DFT results

| formula | space group | case | functional | defect formation energy at the valence band maximum (q = +1) [eV] | defect formation energy at the valence band maximum (q = 0) [eV] | defect formation energy at the valence band maximum (q = -1) [eV] |
|---|---|---|---|---|---|---|
| orthorhombic B$_{12}$MgSi$_2$ | Pnma | N at the Si position, 4c site at fractional coordinates (0.08, 0.25, 0.87), growth optimized for forming this defect | r²SCAN with HSE06 band edges | 2.91 | 4.30 | 6.21 |